* β-Si3N4, rhodium at an interstitial site, charge 0, spin 1/2, about C1 symmetry, nucleus: Si with 4 N at 1.74 to 1.76 Å, 2.52 Å from the atom with the most spin: PBEsol on HSE06 geometries (remark: the isotropic part lacks core polarization) isotropic ²⁹Si hyperfine coupling a 5.89 MHz, axial ²⁹Si hyperfine coupling b (A∥ = a + 2b) 0.29 MHz
* beta-SiC, complex formed by carbon-site boron and silicon-site boron, 3C polytype, charge +1, spin 1/2, about Cs symmetry, nucleus: Si with 3 C at 1.87 to 1.90 Å and 1 B at 1.93 Å, 1.93 Å from the atom with the most spin: r²SCAN on HSE06 geometries (remark: probably depends on the cell's size; the isotropic part lacks core polarization) isotropic ²⁹Si hyperfine coupling a 16.2 MHz, axial ²⁹Si hyperfine coupling b (A∥ = a + 2b) 0.74 MHz